- amorphous indium gallium zinc oxide with an atomic ratio of In:Ga:Zn = 1:1:4, O atom (neighbours Ga at 1.96 Å (which has 4 O), Zn at 1.97 Å (4 O), Zn at 2.14 Å (4 O), Zn at 2.14 Å (4 O); 1.78 Å from the defect) at an O vacancy (charge +2; the missing O was bonded to 1 Ga and 3 Zn; nearest metals Ga at 1.8 Å, Zn at 2.0 Å, Zn at 2.3 Å, Zn at 2.5 Å and Ga at 2.9 Å): r2SCAN ΔSCF (remark: not checked against measurements; a learned potential made the glass; without the cell's charged background, about 0.2 eV higher per unit of positive charge) O 1s chemical shift in binding energy, referenced to the average of all O sites in the defect-free film 0.63 eV
- fluorinated anatase TiO2(101), with 5.2 terminal F and 5.2 bridging F per nm², O atom (bonded to H and C, and to Ti of the surface; donating an H bond to F) of intact adsorbed acetylacetone (enol), adsorption density 0.86 nm⁻²: HSE06 ΔSCF on r2SCAN+rVV10 geometries (remark: not checked against measurements; a bond of the surface opens) oxygen 1s core-level binding-energy shift relative to O bonded to H and C in gaseous Hacac 2.00 eV
- amorphous indium gallium zinc oxide with an atomic ratio of In:Ga:Zn = 5:1:6, O atom (neighbours Zn at 1.90 Å (which has 3 O), Zn at 1.90 Å (4 O), In at 2.06 Å (6 O); 3.2 Å from the defect) at an O vacancy with one H 3.2 Å away (charge -1; as H on metal; the missing O was bonded to 1 In, 1 Ga and 1 Zn; the metals nearest to the vacant site are In at 1.7 Å, In at 2.0 Å, In at 2.3 Å, Zn at 2.3 Å and Zn at 3.7 Å): HSE06 ΔSCF on r2SCAN geometries (remark: not checked against measurements; a learned potential made the glass; the structure isn't a minimum in HSE06; metals trap two of the electrons, and in HSE06 such forms are almost never as stable as charge +1; without the cell's charged background, about 0.2 eV higher per unit of positive charge) O 1s chemical shift in binding energy, referenced to the average of all O sites in the defect-free film -0.39 eV
- a-HfO2-coated a-InGaZnO4, O atom (bonded to 1 H at 1.00 Å and 3 Hf at 2.15 to 2.29 Å; bonded to the added H; 3.5 Å into the amorphous HfO2 from the interface) at an O vacancy with added H (charge +3; 2.7 Å into the amorphous HfO2 from the interface) in a stack: PBEsol ΔSCF on HSE06 geometries (remark: atoms' shifts narrowly missed their lab check; one small model of the interface; includes a wider rearrangement of the stack; atoms move off their sites; the passivant doesn't stay bonded at the defect) O 1s core-electron binding energy shift (ΔCEBE), zeroed at the interior average of the amorphous HfO2 film without the defect 1.53 eV, O 1s ΔBE (initial-state part, ref. mean BE inside a-HfO2 without the defect) 0.94 eV, core-hole screening part of the oxygen 1s XPS peak shift from the mean position inside the defect-free amorphous HfO2 layer 0.59 eV